First-principles data

Task: estimate the PBEsol on r2SCAN+rVV10 geometries result for a short-circuited V(110)/wurtzite GaN(0001)/V(110) capacitor (8 cation planes thick, bcc V strained to fit the film, single domain) (remark: the same calculation in r2SCAN+rVV10 missed its lab check; an interface reacted; a band edge is near the Fermi level in r2SCAN+rVV10, so carriers may spill into the film; includes any change in the interface's bonding).
Answer: electron barrier change ΔΦn upon polarization switching (away from the electrode minus toward it) -1.05 eV

Task: estimate the LDA on r2SCAN+rVV10 geometries result for a short-circuited metal-ferroelectric-metal capacitor with (001)-oriented Pca21 Hf0.5Zr0.5O2 and NbN(110) electrodes (8 cation planes thick, ordered alloy, rock-salt NbN strained to fit the film, abrupt single-domain model, polarization counted from cubic fluorite) (remark: the same calculation in r2SCAN+rVV10 missed its lab check; includes any change in the interface's bonding).
Answer: electron barrier change ΔΦn upon polarization switching (away from the electrode minus toward it) 1.44 eV

Q: What does PBEsol with a finer k-mesh on r2SCAN+rVV10 geometries give for a shorted capacitor of polar (Pca21) Hf0.5Zr0.5O2 (001) between W(110) electrodes (8 cation planes thick, ordered alloy, bcc W strained to fit the film, abrupt single-domain model, polarization counted from cubic fluorite, with 1/2 O removed and 1/2 F added for each outermost cation at its top interface, at the top electrode) (remark: the same calculation in r2SCAN+rVV10 missed its lab check; includes any change in the interface's bonding)?
A: The electron barrier change ΔΦn upon polarization switching (away from the electrode minus toward it) is -0.51 eV.

Task: estimate the r2SCAN+rVV10 result for a short-circuited Mo(110)/wurtzite Al0.67Sc0.33N(0001)/Mo(110) capacitor (8 cation planes thick, ordered alloy with zigzag chains of the rarer cation, at +2% biaxial strain, bcc Mo strained to fit the film, abrupt single-domain model) (remark: this method missed its lab check; the electrode is strained by up to 5.7%; includes any change in the interface's bonding).
Answer: electron barrier change ΔΦn upon polarization switching (away from the electrode minus toward it) -0.25 eV and screening length λ_eff -0.011 Å